{"compound": "AlPS4", "space_group": "I222, orthorhombic", "method": "RS-DDH", "calculated direct band gap [eV]": 4.445}
{"compound": "AgAl2AsTe2", "space_group": "I-4m2, tetragonal", "method": "HLE17", "electron band mass [m₀]": 0.15}